Calculated properties

A sheet of monoclinic GaCl (gallium monochloride) (C2/m) (1L nanosheet) was studied in rVV10, where its cleaving energy equals 0.24 J/m².